First-principles data

Task: estimate the rev-vdW-DF2//r2SCAN+rVV10 result for the reaction O-H* + Ru(PhEt)(Et-chd) → O-Ru(PhEt)(Et-chd·H)* (Ru(PhEt)(Et-chd) = (1-ethyl-1,4-cyclohexadiene)(ethylbenzene)ruthenium) at a full inhibitor layer of trimethoxy(propyl)silane (bound by Si(nPr)(OMe)3 + H* → SiC5H13O2* + CH4O; 2.8 per nm²), less one molecule per cell, on amorphous SiO2 with 4.1 OH per nm² (1.45 nm² cell) (remark: not checked against measurements; from a constrained structure, not a true saddle; one patch of a glass that a learned potential made; the slab has a lower form).
Answer: transition-state energy referenced to the reactants at infinite separation 1.41 eV, barrier height measured from the adsorbed state 2.31 eV and increase in TS energy caused by the inhibitor, relative to the uninhibited surface, each at its best site 2.05 eV

Task: estimate the rev-vdW-DF2//r2SCAN+rVV10 result for the reaction O-H* + HfCp(NMe2)3 → O-Hf(C5H5)(NMe2)2* + HNMe2 (HfCp(NMe2)3 = (cyclopentadienyl)tris(dimethylamido)hafnium) at a full inhibitor layer of methanesulfonic acid (bound by MeSO3H + OH* → CH3SO3* + H2O; 4.2 per nm²) on a-HfO2 with an OH site density of 6.7 sites/nm² (slab cell with a surface area of 1.19 nm²) (remark: not checked against measurements; a higher saddle may lie on the way; an unconfirmed saddle; one patch of a glass that a learned potential made).
Answer: transition-state energy referenced to the reactants at infinite separation 2.32 eV, barrier height measured from the adsorbed state 3.00 eV and increase in TS energy caused by the inhibitor, relative to the uninhibited surface, each at its best site 3.72 eV